bare Mo(110), MoOCl4 adsorbed on a full inhibitor layer of butanal (bound by butanal → C4H7O* + ½ H2; 5.9 per nm²), less one molecule per cell,, 1.54 nm² cell by rev-vdW-DF2//r2SCAN+rVV10 (remark: not checked against measurements; it binds more strongly between the inhibitors; the adsorbed precursor is ionized, so this holds only at about one per cell) -> energy of molecular adsorption, with negative values meaning bound -1.57 eV
a-Si₃N₄ with an areal density of 4.3 per nm² for NH₂ and 4.3 per nm² for NH, bis(ethylcyclopentadienyl)ruthenium adsorbed on a full inhibitor layer of CF3COOH (bound by CF3COOH + NH2* → C2O2F3* + NH3; 3.4 per nm²), 1.16 nm² supercell by ωB97M-V//r2SCAN+rVV10 (remark: not checked against measurements; one patch of a glass that a learned potential made; the slab has a lower form) -> energy of molecular adsorption, with negative values meaning bound -0.83 eV
amorphous SiO₂ with 4.1 OH/nm², RuO4 adsorbed on a full inhibitor layer of 1,2,4-triazole (bound by triazole + OH* → C2H2N3* + H2O; 3.4 per nm²), less one molecule per cell,, 1.45 nm² supercell by r2SCAN+rVV10 (remark: not checked against measurements; one patch of a glass that a learned potential made; the slab has a lower form) -> energy of molecular adsorption, with negative values meaning bound -0.54 eV
amorphous Al₂O₃ with 7.2 OH/nm², bis(cyclopentadienyl)dihydridomolybdenum adsorbed on a full inhibitor layer of (dimethylamino)trimethylsilane (bound by SiMe3(NMe2) + H* → SiC3H9* + C2H7N; 2.7 per nm²), less one molecule per cell,, 1.11 nm² supercell by r2SCAN+rVV10 (remark: not checked against measurements; one patch of a glass that a learned potential made; the slab has a lower form) -> energy of molecular adsorption, with negative values meaning bound -0.88 eV
clean Cu(111), bis(cyclopentadienyl)ruthenium adsorbed on a full inhibitor layer of aniline (bound by aniline → C6H6N* + ½ H2; 5.4 per nm²), less one molecule per cell,, 1.48 nm² supercell by rev-vdW-DF2//r2SCAN+rVV10 (remark: not checked against measurements) -> energy of molecular adsorption, with negative values meaning bound -0.54 eV
clean W(110), MoOCl4 adsorbed on a full inhibitor layer of bis(dimethylamino)dimethylsilane (bound by SiMe2(NMe2)2 → SiC4H12N* + C2H6N*; 1.3 per nm²), less one molecule per cell,, 1.48 nm² supercell by optB88-vdW//r2SCAN+rVV10 (remark: not checked against measurements; its electronic state is in doubt) -> energy of molecular adsorption, with negative values meaning bound -5.33 eV
pristine Ge(100) with tilted dimers in a p(2×2) arrangement, GeCl4 adsorbed, 1.28 nm² supercell by rev-vdW-DF2//r2SCAN+rVV10 (remark: this method missed its lab check on desorption) -> energy of molecular adsorption, with negative values meaning bound -0.42 eV
bare Ru(0001), tetrakis(dimethylamido)hafnium adsorbed on a full inhibitor layer of isopropanol (bound by iPrOH → C3H7O* + ½ H2; 3.8 per nm²), less one molecule per cell,, 1.57 nm² cell by r2SCAN+rVV10 (remark: not checked against measurements; it binds more strongly between the inhibitors; the inhibitors move aside, over an unknown barrier) -> energy of molecular adsorption, with negative values meaning bound -1.18 eV
silicon (100) surface, 2×1 dimer reconstruction, with one hydrogen atom on each dimer atom, MoO2Cl2 adsorbed, 1.18 nm² supercell by r2SCAN+rVV10 (remark: not checked against measurements; a lower, reacted state exists) -> energy of molecular adsorption, with negative values meaning bound -0.44 eV
amorphous Ta2O5 with 4.7 OH per nm², HfCl4 adsorbed on a full inhibitor layer of acetylacetone (enol) (bound by Hacac + OH* → C5H7O2* + H2O; 3.1 per nm²), 1.27 nm² cell by HSE06-D3(BJ)//r2SCAN+rVV10 (remark: not checked against measurements; one patch of a glass that a learned potential made; the slab has a lower form) -> energy of molecular adsorption, with negative values meaning bound -1.87 eV
amorphous HfO₂ with 6.7 OH/nm², bis(cyclopentadienyl)dimethylhafnium adsorbed on a full inhibitor layer of acetic acid (bound by AcOH + OH* → C2H3O2* + H2O; 6.7 per nm²), 1.19 nm² supercell by r2SCAN+rVV10 (remark: not checked against measurements; one patch of a glass that a learned potential made) -> energy of molecular adsorption, with negative values meaning bound -0.82 eV
clean (100) surface of TiN, RuO4 adsorbed on a full inhibitor layer of isopropanol (bound by iPrOH → C3H7O* + ½ H2; 5.0 per nm²), 1.78 nm² supercell by rev-vdW-DF2//r2SCAN+rVV10 (remark: not checked against measurements) -> energy of molecular adsorption, with negative values meaning bound -3.79 eV